Computed values

When lunar caustic (P21212, no. 18) is calculated with PBEsol+D3(BJ), the total energy with respect to the R3c structure is 20.50 meV per atom.